[hybrid DFT (HSE06)] interstitial H in loosely packed, low-density amorphous InGaZnO₄ (4.75 g/cm³), mean over 3 sites with 1 In + 1 Ga around the hydroxyl's O, Fermi level at the conduction band minimum, against ½H2 (remark: a learned potential made the glass; not checked against measurements): formation energy (charge +1) = -0.55 eV
[r²SCAN+rVV10//rev-vdW-DF2] CHNH2 adsorbed on Si-terminated NiSi2(111) (remark: the same calculation in rev-vdW-DF2 missed its lab check): formation energy (against CH4(g), NH3(g) and H2(g)) = 1.59 eV